DFT results

Formula & Theory & Remark & Harmonic specific heat at 100 K [J/g·K] & Harmonic specific heat at 150 K [J/g·K] & Harmonic specific heat at 200 K [J/g·K] & Harmonic specific heat at 250 K [J/g·K] & Harmonic specific heat at 300 K [J/g·K] & Harmonic specific heat at 400 K [J/g·K] \\
\hline
amorphous Al25.2Hf9.2Y3.8O61.8 & r²SCAN+rVV10 & a learned potential made the glass & 0.161 & 0.262 & 0.348 & 0.417 & 0.470 & 0.542 \\